Calculations on the reaction Ir(Me-amd)(CO)2* → Ir(Me-amd)(CO)* + CO* on Ir(111) precovered with 5.6 NH per nm² (1.61 nm² cell, Me-amd: N,N'-dimethylacetamidinate) with rev-vdW-DF2 (remark: this method missed its lab check on clean surfaces' barriers; the layer has a lower arrangement that the search missed; the saddle has no imaginary mode on a rigid slab; the layer rearranges into a higher form than its reference, and a lower one may exist; the search may have missed a lower arrangement of the layer) yield a reaction barrier measured from the adsorbed reactant of 0.52 eV, an ETS − E(gas-phase reactant) of -1.91 eV and a ΔΔE_TS (covered − clean, each vs. gas phase) of 1.41 eV.